We ran HSE06 on r2SCAN geometries on an O atom (bonded to 3 In and 1 Zn at 1.99 to 2.43 Å) in amorphous InGaZnO4 of low density (5.53 g/cm³) (defect-free, quenched sample 6) (remark: such values missed their lab check; a learned potential made the glass) and found that its quadrupole coupling C_Q of ¹⁷O is 2.16 MHz.